Simulation summary

LC-ωPBE-D3(BJ)/SMD//B3LYP-D4 gives the breaking of the Si-O bond of Si(OCH₂CH₃)₃-OCH₂CH₃ by acid hydrolysis with H₃O⁺ as the aqueous etchant (associative pathway, 3 additional explicit waters, etchant concentration 1 mol/L) (remark: this method missed its lab check; probably too high, as the hydronium must stay beside the bond) a reactant-complex free energy at 25 °C, referenced to the free reactants of 19.4 kJ/mol, a ΔG at 25 °C from the separated reactants to the first transition state (Si–O bond formation with hydrogen transfer) of 86.4 kJ/mol, a Gibbs free energy change for forming the intermediate adduct from the separated reactants at 25 °C of 64.1 kJ/mol, a free-energy change from the separated reactants to the second transition state (Si–O bond scission accompanied by hydrogen transfer) at 25 °C of 78.7 kJ/mol and a ΔG of the product complex vs. separated reactants (25 °C) of 23.5 kJ/mol.
r2SCAN+rVV10 gives h-BN-like GaN with 41.7% Sc substitution on the cation sublattice, layers constrained to be planar (epitaxially strained to the (0001) plane of the wurtzite phase at +1% biaxial strain, single Ga₂₈Sc₂₀N₄₈ SQS) an average Bader charge of Ga of 1.67 e, an average Bader charge of Sc of 1.88 e and an average Bader charge of N of -1.76 e.
r2SCAN+rVV10 gives the reaction O-[C3H9Si]* + MoO2Cl2 → O-MoOCl2(O[C3H9Si])* at a full inhibitor layer of hexamethyldisilazane (bound by SiMe3(NHSiMe3) + H* → SiC3H9* + SiC3H11N; 2.7 per nm²) on a-Al₂O₃ slab with 7.2 surface OH per nm² (simulation cell cross-section 1.11 nm²) (remark: one patch of a glass that a learned potential made; the slab has a lower form) a net Bader charge of the reacting Si atom at the TS of 3.00 e and a net Bader charge of the reacting Mo atom at the TS of 2.58 e.
r2SCAN+rVV10 predicts that one Nb atom on free-standing graphene with a six-atom hole (one ring) whose 6 rim atoms each carry one F (where it lands, in a periodic sheet of 72 atoms) has a work function on the side with the atom of 3.71 eV.
one-shot HSE06 on r2SCAN+rVV10 orbitals and geometries predicts that an isolated slab with 5 metal-atom layers built from bulk antipolar Pbca HfO₂ in the (211) orientation (indexed using lattice parameters 10.0, 5.2 and 5.0 Å, applied biaxial strain of -1.5%, nothing adsorbed) (remark: not checked against measurements; the k-mesh can miss a band edge) has a depth of the bulk conduction band minimum below the mean vacuum level of the two faces of 2.38 eV.
rev-vdW-DF2//r2SCAN+rVV10 predicts that the etch reaction CoCl2(s) + PEt3(g) → CoCl2(PEt3)(g) of CoCl₂(s) (R-3m) (remark: only r2SCAN+rVV10 has a lab check's verdict; another spin state is close in energy) has an energy change of the overall reaction per etched atom of 0.33 eV.
RPBE ΔSCF on r2SCAN+rVV10 geometries predicts that a surface Ru atom (bonded to 9 Ru, and to 2 C and N of the adsorbate; 0.1 Å below the adsorbate-free surface's top heavy atom) beside intact adsorbed benzotriazole on bare (0001)-oriented ruthenium surface (0.99 nm⁻² coverage) (remark: its lab check passed, but had no case like this) has a Ru 3d5/2 core-level binding energy (CLBE, Fermi-level reference, aligned to one measured peak) of 279.65 eV and a binding energy offset of the ruthenium 3d5/2 photoemission peak from the substrate's own peak of -0.34 eV.
HSE06 on r2SCAN geometries predicts that cleavage on the (0001) plane of La2O3 (P-3m1) (A-type structure, cut between atomic planes 1.79 Å apart, with O outermost on both sides) (remark: not checked against measurements) has a work of cleavage into two relaxed (1×1) surfaces of 1.465 J m-2.
PBEsol predicts that the rock-salt phase of AlN containing 2.08 at.% Be (cation basis) and 2.08 at.% O (anion basis) (fully relaxed, single Al₄₇BeN₄₇O SQS) (remark: not checked against measurements) has an a of 4.041 Å.
r2SCAN predicts that substitutional Mg on the Ag site at the maximum of the generalized stacking fault energy (GSFE) curve for 1/6[112̄] slip on the (111) plane in Ag (Fm3̄m) (remark: not checked against measurements) has an E_seg at the site nearest the fault plane, negative for binding of -0.003 eV and a Δγ per 1% of sites (dilute random solution estimate) of 0.1 mJ/m².
r2SCAN on HSE06 geometries gives B on C's site next to interstitial H in 4H-SiC (P63mc) (4H polytype, charge -1, spin 1/2, on the quasi-cubic site of C, about Cs symmetry, nucleus: C with 4 Si at 1.87 to 1.88 Å, 3.45 Å from the atom with the most spin) (remark: this charge is never the stable one; in a test radical the isotropic part was over 25% off the all-electron value) an isotropic HFCC for ¹³C of 44.6 MHz and a b(¹³C) (where A∥ = a + 2b) of 1.71 MHz.
r2SCAN+rVV10 predicts that wurtzite Al₀.₇₅Sc₀.₂₅N co-doped with 2.08% C and 2.08% O on the anion sublattice (fully relaxed, single Al₃₆Sc₁₂CN₄₆O SQS) has an effective coordination number (ECN) of O of 3.7, a mean bond distance of O to its bonded neighbours of 1.955 Å, an effective coordination number (ECN) of C of 4.0 and a mean bond distance of C to its bonded neighbours of 2.013 Å.